[DFT-PBEsol] Ba2CuGe2Zn [P-6m2, no. 187], constrained to the Ba2CuZnSn2 lattice: density of states within about 0.2 eV of the Fermi level = 0.726 states/eV per atom, Drude plasma energy (mean over directions) = 2.808 eV, Drude plasma energy (in the basal plane) = 3.418 eV, resistivity times mean free path, ρλ (mean over directions) = 29.16 10⁻¹⁶ Ω m², resistivity times mean free path, ρλ (in the basal plane) = 20.07 10⁻¹⁶ Ω m²
[OFR2] CuRhTa4 [Cmmm, no. 65]: density of states within about 0.2 eV of the Fermi level = 0.970 states/eV per atom
[AM05] Al3BaMg [I-4m2, no. 119]: density of states within about 0.2 eV of the Fermi level = 0.356 states/eV per atom
[LAK] PtRhScZn [F-43m, no. 216]: density of states within about 0.2 eV of the Fermi level = 0.458 states/eV per atom, mean Fermi velocity = 3.957 10⁵ m/s
[DFT-PBEsol] Ni4PtZr [F-43m, no. 216], at 2.5 GPa: density of states within about 0.2 eV of the Fermi level = 1.047 states/eV per atom
[HSE12s] Ge3Ti2Zn [Amm2, no. 38], biaxially strained by -1% in the (100) plane: density of states within about 0.2 eV of the Fermi level = 0.361 states/eV per atom, energy relative to the unstrained cell = 2.234 meV/atom, mean in-plane stress, positive in tension = -2.352 GPa
[DFT-r2SCAN] RuPt [P4/mmm]: density of states within about 0.2 eV of the Fermi level = 1.320 states/eV per atom, mean Fermi velocity = 4.922 10⁵ m/s
[DFT-PBEsol] Al4CuW [I4/mmm, no. 139]: density of states within about 0.2 eV of the Fermi level = 0.149 states/eV per atom, shear modulus (Hill average) = 73.39 GPa, Young's modulus (Hill average) = 181.8 GPa, elastic constant C11 = 160.2 GPa, elastic constant C12 = 97.76 GPa, elastic constant C13 = 63.51 GPa
[r2SCAN+SOC] Al4HfTi2 [I4/mmm, no. 139]: density of states within about 0.2 eV of the Fermi level = 0.670 states/eV per atom
[DFT-HSE06] Ga2OSc6 [Fm-3m, no. 225]: density of states within about 0.2 eV of the Fermi level = 0.817 states/eV per atom
[r2SCAN-L] As2MoNb [Imm2, no. 44]: density of states within about 0.2 eV of the Fermi level = 0.422 states/eV per atom, mean Fermi velocity = 4.168 10⁵ m/s
[optB88-vdW] Ga6ScZr2 [P6/mmm, no. 191]: density of states within about 0.2 eV of the Fermi level = 0.364 states/eV per atom
[DFT-PBEsol] CuMgZn2 [Cmmm, no. 65], constrained to the MgAgZn2 lattice: density of states within about 0.2 eV of the Fermi level = 0.305 states/eV per atom, mean Fermi velocity = 10.24 10⁵ m/s, Drude plasma energy (mean over directions) = 8.405 eV, resistivity times mean free path, ρλ (mean over directions) = 8.428 10⁻¹⁶ Ω m²
[DFT-PBEsol] AuSbSn [Pmn21, no. 31]: density of states within about 0.2 eV of the Fermi level = 0.379 states/eV per atom, shear modulus (Hill average) = 24.21 GPa, Young's modulus (Hill average) = 65.93 GPa, Drude plasma energy (mean over directions) = 4.833 eV, resistivity times mean free path, ρλ (mean over directions) = 16.59 10⁻¹⁶ Ω m², Poisson's ratio (Hill average) = 0.361
[BEEF-vdW] beta1-trinickel silicide, shear strain of +2.25% between the [110] and [001] directions: density of states within about 0.2 eV of the Fermi level = 0.596 states/eV per atom, mean Fermi velocity = 1.433 10⁵ m/s, energy relative to the unstrained cell = 2.216 meV/atom, shear stress = 2.901 GPa
[TPSS] MoTaW4 [Cmmm, no. 65]: density of states within about 0.2 eV of the Fermi level = 0.392 states/eV per atom